{"formula": "NiSi4Ta3", "sg": "No. 6", "case": "-3% (001) biaxial strain", "xc": "RPBE", "remark": "doubtful: the average over energy may be far from the value at the Fermi level itself, and can even change the other way", "near-Fermi-level density of states (DOS, window half-width ≈ 0.2 eV) [states/eV per atom]": 0.391}
{"formula": "GePtSb2Te5", "sg": "No. 156", "case": "+0.75% (0001) biaxial strain", "xc": "rev-vdW-DF2", "near-Fermi-level density of states (DOS, window half-width ≈ 0.2 eV) [states/eV per atom]": 0.682, "strain energy per atom [meV/atom]": 0.770, "avg. in-plane stress (+ = tension) [GPa]": 0.434}